[HSE06 hybrid DFT] N vacancy near the heterointerface of Al0.25Ga0.75N grown pseudomorphically on GaN(0001), 3.5 Å into the Al0.25Ga0.75N from interface 1, the Ga face, (0001), of GaN against Al0.25Ga0.75N, at a site bonded to 1 Al + 3 Ga (remark: one site in one model; a metastable level; this method missed its lab check): vertical level above valence band of GaN (charge +2 to +1) = 1.50 eV, relaxation energy after the vertical transition (charge +2 to +1) = 1.00 eV, mass-weighted displacement ΔQ between the charge states (+2/+1) = 3.4 amu^½ Å
[HSE06 hybrid DFT] Ga vacancy near the interface of Al2O3 on GaN(0001), 4.2 Å into the GaN from interface 2, the N face, (000-1), of GaN against Al2O3, at a site bonded to 4 N (remark: one site in one model; the defect moves or rebonds away from this site; includes a wider rearrangement of the stack; not converged with the cell's size; an unsure charge correction; this method missed its lab check; includes rebonding): vertical level above valence band of GaN (charge +4 to +3) = 1.49 eV, relaxation energy after the vertical transition (charge +4 to +3) = 1.24 eV, vertical level above valence band of GaN (charge +3 to +4) = -0.56 eV, relaxation energy after the vertical transition (charge +3 to +4) = 0.81 eV, mass-weighted displacement ΔQ between the charge states (+4/+3) = 7.1 amu^½ Å